HSE06 gives GaScS₃ in Cmc2₁, #36 a calculated E_g of 2.6 eV.
r²SCAN gives Ni₃₁Ge₆Si₆ in P3, #143 a ΔH_f of -0.3 eV/atom.
Our DFT code (LDA, charged gate) gives CH3|Si1Ge2Si1|NC at −2% strain with 19×10¹² electrons per cm² an electric-field-induced change in E_g of -70 meV, a voltage on the gate of 3.15 V and a t_CET of 1.56 nm.
GGA-PBE gives Pa₂La₂CsAs₅ in R3̄m, #166 a magnetization M of 0.0 μB per atom.
HSE06+D3 predicts that Al₂CuAgTe₄ in I4̄, #82 has a calculated minimum direct band gap of 2.32 eV, a ρ_calc of 5.51 g/cm³ and an energy relative to competing phases of 6 meV/atom.
In experiments on LaAgOS (P4/nmm), the density is 6.3 g/cm³ (directly measured, not from X-ray cell, measured density). r²SCAN predicts that LaAgOS in P4/nmm, #129 has a ρ_calc of 6.50 g/cm³, an energy relative to competing phases of -16 meV/atom and an atomization energy per atom of 5.37 eV/atom.
r2SCAN+rVV10 predicts that Li2HgO2 in I4/mmm has a ρ_calc of 7.22 g/cm³, an energy relative to competing phases of 100 meV/atom and an atomization energy per atom of 3.32 eV/atom.
r2SCAN+rVV10 predicts that an AlGaN₂(011̄8) slab in R3m, #160 has a semilocal ionization energy of 6.10 eV and an electron affinity at the semilocal level of 2.74 eV.
r²SCAN predicts that Zr2PTe2 in P-3m1 has a ρ_calc of 5.89 g/cm³, an energy relative to competing phases of -16 meV/atom, an atomization energy per atom of 5.14 eV/atom and a density of states at the Fermi level of 0.32 per eV per atom.
r2SCAN+rVV10 predicts that matlockite-type SrBrF has a mean atomic volume of 21 Å3/atom.
VASP (PBE) gives 60 nm of germanium doped to 3.2×10²⁰ cm⁻³ with gallium over a background phosphorus concentration of 1×10¹⁷ cm⁻³ following a 0.03 s anneal at 800 °C an active dopant concentration at the surface of 30.7 10¹⁹ cm⁻³.
r²SCAN predicts that HoCaNaH₆ in P6̄, #174 has a ρ_calc of 3.88 g/cm³ and an energy relative to competing phases of -17 meV/atom.
HSE06 predicts that ScCuTe₂ in I4̄2d, #122 has a calculated E_g of 1.8 eV.
VASP (PBEsol) gives B-doped Si with a doping level of 10^19.83 cm⁻³ and a growth temperature of 1200 °C a log10 of the free hole concentration p in cm⁻³ of 19.83, an acceptor ionization energy of 0.0263 eV, a log₁₀(solubility/cm⁻³) of 20.22 and a supersaturation of the dopant of -0.145 eV.
r²SCAN gives AlRu₂La₂ in P4/mbm, #127 a ΔH_f of -0.3 eV/atom.
r2SCAN+rVV10 gives Tl₂Pt in Fm3̄m, #225 a magnetization M of 0.0 μB per atom.